First-principles data

RPBE//rev-vdW-DF2 gives the reaction Me-amd* → CH3NC(CH3)NCH2* + H* on Rh(111) (Me-amd: N,N'-dimethylacetamidinate) (remark: not checked against measurements) a reaction energy E$_{rxn}$, non-interacting separate adsorbates of -0.11 eV.

harmonic transition-state theory on optB88-vdW//rev-vdW-DF2 gives the reaction Mo(N(CH3)2)2(NH2)* → Mo(N(CH3)2)2* + NH2* on Mo/N-terminated β-Mo2N(001) (remark: the same calculation in rev-vdW-DF2 missed its lab check on barriers) a 200 °C forward rate constant, log10(k/s⁻¹) of 4.5, a 300 °C forward rate constant, log10(k/s⁻¹) of 5.8, a 400 °C forward rate constant, log10(k/s⁻¹) of 6.7 and a common logarithm of the rate constant of the back reaction in s⁻¹ per site, at 300 °C and unit coverages of 5.6.

r2SCAN+rVV10 predicts that the etch step (*Si)GeHCl2 + HF(g) → *SiH + GeHCl2F(g) (HF breaking the last Ge-Si back bond) on H-covered Si(111) with one adatom bound to each topmost Si (1.15 nm² cell) (remark: its k-points omit Γ, so the gap may be too wide) has a vacuum-aligned HOMO level of the starting slab of -5.54 eV, an energy of the lowest unoccupied state of the initial slab, referenced to vacuum of -4.11 eV and a position of the slab's highest occupied electronic level after the step and loss of any gaseous product (vacuum level set to zero) of -5.05 eV.

rev-vdW-DF2//r2SCAN+rVV10 gives the reaction C3H9Si* + H2 → C3H10Si + H* at a full inhibitor layer of (dimethylamino)trimethylsilane (bound by SiMe3(NMe2) + H* → SiC3H9* + C2H7N; 2.8 per nm²) on amorphous SiO2 with 4.1 OH per nm² (1.45 nm² cell) (remark: r2SCAN+rVV10 missed its lab check on layers' densities and losses; one patch of a glass that a learned potential made; the slab has a lower form) an activation barrier relative to the adsorbed state of 2.41 eV, an energy of the transition state with respect to the separated reactants of 2.38 eV, an E(adsorbed products) − E(separated reactants) of 0.77 eV, an overall energy change of reaction from isolated reactants to isolated products of 1.13 eV and a gaseous product desorption energy of 0.36 eV.

r2SCAN+rVV10 gives anatase-phase TiO$_2$ with 2 Lu substituted for Ti and 1 O atom removed in a cell of 16 formula units (lowest arrangement found, stress-free, space group P1, the ideal anatase cell's axes a ≤ b) (remark: not checked against measurements) a lattice parameter along the a axis of 3.798 Å, a cell parameter along the b axis of 3.799 Å, a cell length c of 9.832 Å, a V/f.u. of 35.46 Å^3 and a maximum deviation from 90° of the angles between lattice vectors of 0.1 deg.

transition-state theory on optB88-vdW//r2SCAN+rVV10 (no better than guessing on published processes) gives the initial uptake of MoCl5 after the inhibitor (dimethylamino)trimethylsilane (100 Pa; a full layer wherever it stays) on Si(100)-(2×1):H with one H per dimer atom versus amorphous SiO$_2$ with 4.1 OH nm⁻² (precursor at 10 Pa) (remark: r2SCAN+rVV10 missed its lab check on sticking probabilities; first steps on ideal surfaces, not a film's selectivity; one patch of a glass that a learned potential made; the slab has a lower form; this approach missed its lab check on selectivity) a log10 uptake rate ratio (H-terminated Si/SiO$_2$) at 250 °C of 9.6.

r2SCAN meta-GGA gives Hf$_{0.5}$Zr$_{0.5}$O$_2$:Gd,Sc (P21/c monoclinic), Gd on 3.12% and Sc on 3.12% of cation sites, compensating vacancies on 1.56% of O sites (stress-free, one quasi-random Hf15Zr15GdScO63 cell) (remark: not checked against measurements) a shortest pseudocubic lattice parameter of 5.150 Å, a pseudocubic lattice parameter b$_{pc}$, with a$_{pc}$ ≤ b$_{pc}$ ≤ c$_{pc}$ of 5.216 Å and a longest pseudocubic lattice constant of 5.310 Å.

r2SCAN+rVV10 predicts that the reaction H* + H* → H2(g) (recombinative desorption) at neighbouring atoms of two dimers in one row (Ge-H and Ge-H) on otherwise clean Si(001)-2×1, with its top three layers of Ge (2.36 nm² cell) (remark: a state with two lone dangling bonds may have a lower, spin-polarized form) has a difference in zero-point energy between the separated products and the reactant state (products minus reactant) of -0.13 eV.

transition-state theory on r2SCAN+rVV10 gives the etch step *WO + *O → WO2(g) (the W is an adatom, and takes O from the terrace) on W(110) with its terrace covered by 3.5 O per nm² (1.13 nm² cell) (remark: not checked against measurements; the products lie above the transition state) a log10 of the first-order rate constant k (s⁻¹) for crossing the barrier at 25 °C of 4.5, a log10 of the first-order rate constant k (s⁻¹) for crossing the barrier at 250 °C of 8.2 and a log10 of the first-order rate constant k (s⁻¹) for crossing the barrier at 600 °C of 10.1.

r2SCAN+rVV10 predicts that Fe-substituted Pbca HfO$_2$ (antipolar orthorhombic), Fe/(all cations) = 12.5%, compensating O vacancy site fraction = 3.12% (stress-free, one quasi-random Hf28Fe4O62 cell) (remark: an electronic state is unsure) has an effective coordination of Fe atoms of 5.4, an average bond length of Fe of 2.027 Å, an effective coordination of Hf atoms of 6.7, an average bond length of Hf of 2.124 Å, an effective coordination of O atoms of 3.4 and an average bond length of O of 2.112 Å.

DFT (PBEsol) gives interstitial O at the Σ5 (310)[001] symmetric tilt grain boundary in fluorite CoSi$_2$ (one solute atom per 0.89 nm²) (remark: not checked against measurements; the fracture surfaces are metastable) a free-surface minus interface segregation energy per solute atom (Rice-Wang, negative = embrittling), with the solute at its as-cleaved surface site of -0.77 eV.

r2SCAN-D4/SMD//B3LYP-D4 with no outer waters gives the aqueous complexation reaction [In(H$_2$O)$_6$]³⁺ + C$_3$H$_3$N$_2$⁻ = [In(C$_3$H$_4$N$_2$)(OH)(H$_2$O)$_4$]²⁺ + H$_2$O (ligand, in any protonation state: pyrazole) (remark: the same calculation in ωB97M-V/SMD missed its lab check; the method's mean absolute error on like measurements is 8.8 log units) a log10 of the stability constant at 25 °C of 24.5.

ωB97M-V//ωB97X-D3(BJ) predicts that gaseous GeCl4(py) (name: tetrachloro(pyridine)germanium) has an anion ΔE$_{relax}$ (neutral geometry → loosely bound fragments) of -1.73 eV.

ωB97M-V/SMD//B3LYP-D4 gives the first transition state encountered when liquid water cleaves the Si-Ge bond of SiH(GeH$_3$)F-GeH$_3$ (a cluster representing SiGe) (3 further explicit waters, in pure water, associative path; at this point: Si-O forms and 2 H transfers) a WBI of the Si–Ge bond to the leaving group of 0.93, an intrinsic atomic orbital (IAO) charge on the Si center of 0.86 e, a leaving Ge atom charge (IAO) of 0.15 e and a Wiberg bond index (WBI) for the incipient Si–O bond of 0.44.

DFT (PBEsol) gives a two-dimensional NbOCl$_2$ monolayer with the NbOI$_2$-type lattice (at -2% strain along the halogen-bridged axis with the other axis held, in a form with no polar shift, on the polar form's lattice) (remark: not checked against measurements) a total energy with respect to the polar structure of 37.27 meV per 8-atom cell.

DD-RSH-CAM gives Rh substituting for Si (RhSi) in ordered Ge$_{0.25}$Si$_{0.75}$ (P-4m2, No. 115) (an ordered alloy, on the 1c site with 4 Si neighbours at a mean 2.36 Å) (remark: a charge may not be stable; unreliable, as a larger cell changes the relaxation energy greatly; this method missed its lab check on levels) a reorganisation energy λ for electron capture by a centre of charge +1 of 0.20 eV and an average phonon energy ⟨ħω⟩ for electron trapping at a defect of charge +1 of 27 meV.